Computed values

1. URu2Si2 [I4/mmm]: BLYP (remark: in its own antiferromagnetic order) magnetic moment 0.00 μB per atom
2. 6H-B phase of Ba3NiSb2O9: HSEsol (remark: in its own antiferromagnetic order) magnetic moment 0.00 μB per atom